{"compound": "alpha-aluminum(III) oxide", "space_group": "R-3c", "system": "nearest-neighbor Hf_{Al}–F_{O} pair, charge +1, spin 1/2, about C1 symmetry, nucleus: Al with 6 O at 1.84 to 2.00 Å, 3.61 Å from the atom with the most spin", "method": "PBEsol on HSE06 geometries", "remark": "the isotropic part lacks core polarization", "isotropic ²⁷Al hyperfine coupling a [MHz]": 24.2, "axial ²⁷Al hyperfine coupling b (A∥ = a + 2b) [MHz]": 1.00}
{"compound": "2H-aluminium nitride", "system": "Pt_{Al} center, charge +2, spin 1/2, about Cs symmetry, nucleus: Al with 4 N at 1.86 to 1.95 Å, 3.23 Å from the atom with the most spin, mean of 2 alike", "method": "HSE06 hybrid DFT", "remark": "the isotropic part lacks core polarization", "isotropic ²⁷Al hyperfine coupling a [MHz]": 13.0, "axial ²⁷Al hyperfine coupling b (A∥ = a + 2b) [MHz]": 1.56}